First-principles data

N-substituted Si3Ge (P-4m2, 12.5% of the Ge sublattice, dopant concentration 1.5×10²¹ cm⁻³), ordered alloy, periodic array of neutral dopants, at the undoped r2SCAN lattice, site symmetry m, no spin-orbit coupling by TASK on r2SCAN geometries (remark: not checked against measurements; another form is close in energy, and other methods may prefer it) => N character of the CBM 4.8 %, energy of the minority-spin conduction band edge relative to the majority-spin edge -0.404 eV
diamond (Fd-3m) with 1.56% of the C atoms replaced by N (2.8×10²¹ cm⁻³), non-SOC calculation, ordered array of charge-neutral dopants, undoped r2SCAN cell parameters, dopant point group 3m by LAK on r2SCAN geometries (remark: not checked against measurements) => N character of the CBM 5.2 %, energy of the minority-spin conduction band edge relative to the majority-spin edge -0.259 eV